DFT results

According to PBEsol, amorphous Ti72Al18O10 (melt-quenched) (remark: a learned potential made the glass) has a shortest distance from O to the nearest O of 2.44 Å, a shortest distance from O to the nearest Al of 2.02 Å, a shortest distance from O to the nearest Ti of 1.89 Å, a shortest distance from Al to the nearest Al of 2.44 Å, a shortest distance from Al to the nearest Ti of 2.51 Å and a shortest distance from Ti to the nearest Ti of 2.44 Å.